With PBE+D3(BJ), we obtain for WSSe (P$\bar{6}$m2) (+4.5% biaxial strain in the (0001) plane) a strain energy of 56.03 meV atom⁻¹ and a half-trace of the in-plane stress tensor (compression negative) of 10.19 GPa.
With LDA, we obtain for 3C-SiC (F-43m) a calculated E$_{gap}$ of 1.33 eV. In the lab, it shows a band gap of 2.4 eV (3C, 300 K).
Calculations on La$_{2}$NiIn$_{5}$Ga$_{5}$ (I$\bar{4}$m2) with r2SCAN (remark: doubtful: it includes the strain energy of another functional's geometry) yield a heat of formation of -0.36 eV/atom.
Calculations on Ga$_{2}$NP (P3m1) (+1.2% uniaxial strain along [0001]) with PBEsol (remark: without LO-TO splitting) yield a highest phonon wavenumber at q = 0 (without LO–TO splitting) of 553 cm⁻¹.
Calculations on delta-titanium mononitride with PBE yield an average DOS within approximately ±0.2 eV of the Fermi level of 0.424 states/eV per atom, an average v$_{F}$ of 7.058 10⁵ m/s, a Voigt–Reuss–Hill shear modulus of 184.3 GPa, a Hill Young's modulus E$_{H}$ of 452.4 GPa, a stiffness matrix element C11 of 574.4 GPa and a stiffness matrix element C12 of 127.7 GPa. Experiment gives TiN (Fm-3m) a shear modulus of 173 GPa (Brillouin scattering), a Young's modulus of 440 GPa, a C11 of 631 GPa (cubic) and a C12 of 165 GPa (cubic).
With PBE, we obtain for FeCu2 (Fm-3m) an average DOS within approximately ±0.2 eV of the Fermi level of 0.853 states/eV per atom, a spin polarization P close to the Fermi level of -60.65 %, a stiffness matrix element C11 of 94.63 GPa, a stiffness matrix element C12 of 102.9 GPa, a stiffness matrix element C44 of -8.33 GPa and a largest local spin magnetic moment μ$_{spin}$ of 2.736 μ_B.
With SCAN, we obtain for 1T-platinum diselenide an average DOS within approximately ±0.2 eV of the Fermi level of 0.165 states/eV per atom.
Calculations on WMoS$_{4}$ (P$\bar{6}$m2) with vdW-DF yield a mean atomic volume of 19.8 Å³/atom.
Calculations on In$_{3}$GaSb$_{4}$ (Cm) with PBEsol yield a calculated E$_{gap}$ of 0.00 eV.
With PBE, we obtain for Cd$_{5}$HgTe$_{6}$ (C2/m) (at 1 GPa) (remark: doubtful) an average DOS within approximately ±0.4 eV of the Fermi level of 0.243 states/eV per atom.
With PBE+U, we obtain for Mg$_{2}$GdPtCd$_{2}$ (P$\bar{6}$2m) a mean atomic volume of 22.0 Å³/atom.
Calculations on LiNiO2 (P4/mmm) with LAK yield an average DOS within approximately ±0.2 eV of the Fermi level of 0.550 states/eV per atom and an average v$_{F}$ of 3.850 10⁵ m/s.
Calculations on Y$_{4}$AsO$_{4}$Cl (P2/m) (+1% uniaxial strain along [010]) with PBE (remark: doubtful) yield a hole eff. mass (directional harmonic avg.) of 0.745 m_0.
Calculations on BaSrHf2O6 (P4/mmm) (-0.5% biaxial strain in the (001) plane) with PBEsol yield a unit-cell edge length a of 5.818 Å, a c lattice constant of 4.142 Å, a density of 8.031 g/cm³, a nearest-neighbor distance averaged over all atoms of 2.229 Å, a d$_{min}$(Sr–first shell) of 2.901 Å and a distance from Sr to its farthest first-shell neighbor of 2.909 Å.
Calculations on MnSe (P63/mmc) (+3.6% biaxial strain in the (11-20) plane, other dimensions held) with PBEsol (remark: not the ground state) yield an average DOS within approximately ±0.2 eV of the Fermi level of 0.637 states/eV per atom, an average v$_{F}$ of 4.033 10⁵ m/s, a spin polarization P close to the Fermi level of 4.98 %, a largest local spin magnetic moment μ$_{spin}$ of 3.866 μ_B, a strain energy of 12.83 meV atom⁻¹ and a half-trace of the in-plane stress tensor (compression negative) of 3.617 GPa.
Calculations on GeSn2C2 (Imm2) (at 1 GPa) with rev-vdW-DF2 (remark: doubtful: the average over energy may be far from the value at the Fermi level itself, and can even change the other way) yield an average DOS within approximately ±0.2 eV of the Fermi level of 0.302 states/eV per atom.
With r2SCAN, we obtain for SmSbTe (P4/nmm) (+2.25% shear strain between [110] and [001]) an average DOS within approximately ±0.2 eV of the Fermi level of 0.982 states/eV per atom, a spin polarization P close to the Fermi level of 56.70 % and a largest local spin magnetic moment μ$_{spin}$ of 5.156 μ_B.
Calculations on Zr$_{5}$TiN$_{6}$ (Pmmm) with optB88-vdW yield an average DOS within approximately ±0.4 eV of the Fermi level of 0.355 states/eV per atom.
Calculations on Dion–Jacobson rubidium lanthanum tantalate (+3% biaxial strain in the (110) plane) with r2SCAN yield a strain energy of 12.41 meV atom⁻¹ and a half-trace of the in-plane stress tensor (compression negative) of 4.342 GPa.
Calculations on alpha-quartz silicon dioxide (-1% uniaxial strain along [0001]) with HSE06@PBE yield a calculated E$_{gap}$ of 7.69 eV. Experiment gives unstrained SiO2 (α-quartz, P3121) a band gap of 8.9 eV.
Calculations on CrMoC$_{2}$ (R$\bar{3}$m) with rSCAN yield a magnetic moment per atom of 0.50 Bohr magnetons per atom.
Calculations on Ga6AlN7 (C2/m) (on the lattice of Sc6AlN7) with r2SCAN+rVV10 yield a calculated E$_{gap}$ of 0.55 eV.
With PBE, we obtain for Co$_{4}$AlSiO$_{8}$ (F$\bar{4}$3m) (+2.4% uniaxial strain along [111], other dimensions held) an average DOS within approximately ±0.4 eV of the Fermi level of 0.586 states/eV per atom, a spin polarization P close to the Fermi level of -90.61 %, a largest local spin magnetic moment μ$_{spin}$ of 2.630 μ_B, a strain energy of 5.034 meV atom⁻¹ and a stress along the uniaxial loading direction (positive for tension) of 6.630 GPa.
With r2SCAN, we obtain for VNb$_{2}$CN$_{2}$ (P$\bar{6}$m2) an average DOS within approximately ±0.2 eV of the Fermi level of 0.410 states/eV per atom.